First-principles data

Sn$_{2}$CuAg (#58)
functional: WC
density of states within about 0.2 eV of the Fermi level: 0.336 states/eV per atom

GeSi$_{2}$O$_{6}$ (#5), +3% biaxial strain in the (001) plane
functional: r2SCAN
calculated band gap: 5.14 eV

CoMnB$_{2}$ (#31)
functional: PBEsol
density of states within about 0.2 eV of the Fermi level: 0.518 states/eV per atom
spin polarisation near the Fermi level: -46.07 %
largest spin moment on one atom: 1.653 μB

Ni$_{3}$FeMn$_{2}$ (#47), +6.75% shear strain between [010] and [100]
functional: LAK
density of states within about 0.2 eV of the Fermi level: 0.474 states/eV per atom
spin polarisation near the Fermi level: -50.71 %
largest spin moment on one atom: 3.664 μB